LAK gives Al on Pt's site in a stack of monoclinic HfO2(010) between Pt(111) electrodes (electrode plane in contact with the oxide, interface 1, first shell of 1 O + 9 Pt, defect coverage 9.4×10¹³ cm⁻²) (remark: one site in one model; run without spin) a Bader effective charge of the Al atom (negative = electrons gained) of 2.30 e.
DFT-HSE06 gives a substitutional palladium impurity at the gallium site (Pd(Ga)) in corundum-type Ga2O3 (remark: this charge state isn't settled) a distance between Pd and its nearest neighbor O in the -1 charge state of 2.10 Å and a displacement of Pd from the lattice site in charge state -1 of 0.00 Å.
DFT-HSE06 predicts that a substitutional lanthanum impurity at the indium site (La(In)) in w-InN (remark: this method missed its lab check) has a sole stable charge state of 0.00 e.
ωB97X-D3(BJ) gives gaseous MoSF4 (name: tetrafluorosulfidomolybdenum) a d(Mo–S) of 2.044 Å, a central atom–ligand distance d(Mo–F) of 1.837 Å, a smallest angle subtended at molybdenum by two bonded fluorine atoms of 86 deg, a largest F–Mo–F bond angle of 149 deg and an angle F-Mo-S of 106 deg.